formula, case, theory, remark, result
CH3OH* → CH2OH* + H* on Ru(0001) with 1.9 chd per nm², "1.59 nm² cell, chd: 1,3-cyclohexadiene", harmonic transition-state theory on optB88-vdW//rev-vdW-DF2, the same calculation in rev-vdW-DF2 missed its lab check on clean surfaces' barriers, "log10 of the forward rate constant in s⁻¹ at 200 °C 3.9; log10 of the forward rate constant in s⁻¹ at 300 °C 5.3; log10 of the forward rate constant in s⁻¹ at 400 °C 6.3; log10 of the reverse rate constant in s⁻¹ at 300 °C, per site at unit coverages 5.8"
conversion of adsorbed CH3CH2OH to adsorbed CH3CHOH plus adsorbed hydrogen on Ir(111) covered beforehand by 1.9 hfac per nm², "1.61 nm² cell, hfac: hexafluoroacetylacetonate", harmonic transition-state theory on optB88-vdW//rev-vdW-DF2, "the same calculation in rev-vdW-DF2 missed its lab check on clean surfaces' barriers; the barrier may be too high, as the path starts above the reactants' lowest state", "log10 of the forward rate constant in s⁻¹ at 200 °C 2.9; log10 of the forward rate constant in s⁻¹ at 300 °C 4.8; log10 of the forward rate constant in s⁻¹ at 400 °C 6.1; log10 of the reverse rate constant in s⁻¹ at 300 °C, per site at unit coverages 6.1"
"H loss from cyclo[CCH2CH2CHCHCH2CH2CH]* to the surface, giving cyclo[CCH2CH2CHCHCH2CHCH]* + H*, on Rh(100)", -, harmonic transition-state theory on RPBE//rev-vdW-DF2, -, "log10 of the forward rate constant in s⁻¹ at 200 °C 11.7; log10 of the forward rate constant in s⁻¹ at 300 °C 11.9; log10 of the forward rate constant in s⁻¹ at 400 °C 12.0; log10 of the reverse rate constant in s⁻¹ at 300 °C, per site at unit coverages 6.9"
step Mo((CH3)3CN)2(N(CH3)2)2* ⟶ Mo((CH3)3CN)(N(CH3)2)2* + (CH3)3CN* over Mo(110) bearing 9.1 × 10¹⁴ CO cm⁻², supercell area of 1.75 nm², harmonic transition-state theory on RPBE//rev-vdW-DF2, "the barrier may be far too high, as the path may not begin at the reactant's lowest pose; the layer rearranges into a higher form than its reference, and a lower one may exist; only an estimate, as no saddle converged; may be too fast, as any rise to the separated fragments isn't counted; the reactant is unbound in this method, so this means little", log10 of the forward rate constant in s⁻¹ at 200 °C -57.9; log10 of the forward rate constant in s⁻¹ at 300 °C -46.2; log10 of the forward rate constant in s⁻¹ at 400 °C -38.0